interstitial O near the interface of Hf0.5Zr0.5O2/SiO2 on Si(001), 0.1 Å into the Si from interface 4, lower (001) face of Si against SiO2, bonded to 2 Si at charge 0 and to 2 Si at charge -2 | HISS (remark: one site in one model; shallow levels aren't counted; the defect moves or rebonds away from this site) | stable charge state throughout the Si band gap: 0.00 e
dangling-bond Si atom (neighbours: two N, one O) exchanged for Sb, near the interface of Si2N2O on Si(001), 3.4 Å from interface 2 on the amorphous Si2N2O side | r2SCAN meta-GGA (remark: one site in one model; shallow levels aren't counted) | stable charge state throughout the Si band gap: 0.00 e